Q: What does HSE06 give for the (110) CdMg3Te4 surface (P-43m) (top layer MgCdTe2, then Mg2Te2, from the bulk band edges)?
A: The E_vac − E_CBM is 3.54 eV.

Task: estimate the HSE06 result for the (0001) surface of MnPSe3 (R-3) (ending in 3 Se over P, from the bulk band edges).
Answer: E_vac − E_CBM 3.79 eV

Task: estimate the r2SCAN result for the (110) O7SbSc3 surface (C2221) (top layer half a plane of O, then 2 O, O, Sc2Sb2, O, 2 O, 2 O and O, from the bulk band edges).
Answer: E_vac − E_CBM 3.02 eV

Q: What does HSE06 give for the (10-11) surface of Al2(CN2)3 (R-3c) (ending in N over CN, from the bulk band edges)?
A: The E_vac − E_CBM is 4.11 eV.

Task: estimate the r2SCAN result for the (001) Ca2N3P surface (Cmce) (top layer N, then Ca, from the bulk band edges).
Answer: E_vac − E_CBM 1.19 eV

Q: What does HSE06 give for the (100) InMoO4 surface (P21/c) (top layer O, then Mo, from the bulk band edges)?
A: The E_vac − E_CBM is 6.26 eV.

Q: What does r2SCAN give for the (010) monoclinic Bi4O12Ti3 surface (top layer O, then 3 O, from the bulk band edges)?
A: The E_vac − E_CBM is 3.81 eV.

Task: estimate the r2SCAN result for the (010) surface of Sr3IrO6 (P21/c) (ending in O over O and SrO, from the bulk band edges).
Answer: E_vac − E_CBM 4.41 eV

Q: What does r²SCAN+rVV10 give for the (110) S3Sn2Tl2 surface (C2/c) (top layer Tl, then S, from the bulk band edges)?
A: The E_vac − E_CBM is 3.65 eV.

Q: What does r2SCAN give for the (10-11) AsF6K surface (R-3m) (top layer half a plane of K, then 2 F, from the bulk band edges)?
A: The E_vac − E_CBM is 1.73 eV.

Q: What does HSE06 give for the (010) Ba3LiO9Ru2 surface (Cmcm) (top layer Ba, then half a plane of Li2O2 and 4 O, from the bulk band edges)?
A: The E_vac − E_CBM is 4.33 eV.

Q: What does HSE06 give for the (0001) Bi2GeTe4 surface (R-3m) (top layer Te, then Bi, from the bulk band edges)?
A: The E_vac − E_CBM is 4.17 eV.

Task: estimate the r²SCAN+rVV10 result for the (001) C7H14Ag2N4S2 surface (P-1) (top layer N, then AgC, from the bulk band edges).
Answer: E_vac − E_CBM 3.19 eV

Q: What does r²SCAN+rVV10 give for the (01-18) CdGaSSb surface (R3m) (top layer half a plane of CdS, then GaSb, from the bulk band edges)?
A: The E_vac − E_CBM is 4.34 eV.

Task: estimate the r2SCAN result for the (01-12) surface of Zr2Ru3Sb2 (R3m) (ending in half a plane of Ru over 2 Sb, from the bulk band edges).
Answer: E_vac − E_CBM 3.74 eV

Q: What does r2SCAN give for the (110) N3PZr surface (C2/c) (top layer N, then Zr, from the bulk band edges)?
A: The E_vac − E_CBM is 3.55 eV.

Q: What does r²SCAN+U give for the (001) BaFe2GdO5 surface (Pmma) (top layer half a plane of Ba2O2, then Fe, from the bulk band edges)?
A: The E_vac − E_CBM is 0.63 eV.

Task: estimate the r2SCAN result for the (22-1) surface of beta-OsP4 (P-1) (ending in 2 P over Os3P8, from the bulk band edges).
Answer: E_vac − E_CBM 3.93 eV

Task: estimate the r2SCAN result for the (100) F4O5Sr3Ti2 surface (I4/mmm) (top layer F4O5Sr3Ti2, then F4O5Sr3Ti2, from the bulk band edges).
Answer: E_vac − E_CBM 3.32 eV

Q: What does r2SCAN give for the (010) BaF5Y surface (C2/c) (top layer 2 F, then Ba, from the bulk band edges)?
A: The E_vac − E_CBM is -0.84 eV.

Task: estimate the r2SCAN result for the (11-2) surface of Ca2TeO5 (C2/c) (ending in O over 2 O, from the bulk band edges).
Answer: E_vac − E_CBM 3.81 eV

Q: What does r2SCAN give for the (01-12) surface of Ca3CoIrO6 (R-3c) (ending in O over CaCo, from the bulk band edges)?
A: The E_vac − E_CBM is 3.94 eV.

Task: estimate the r2SCAN result for the (110) BeSe4Zn3 surface (P-43m) (top layer Se, then 2 Zn, from the bulk band edges).
Answer: E_vac − E_CBM 3.48 eV

Task: estimate the HSE06 result for the (10-10) CaCl2·6H2O surface (P321) (top layer H, then ClH2, from the bulk band edges).
Answer: E_vac − E_CBM 1.20 eV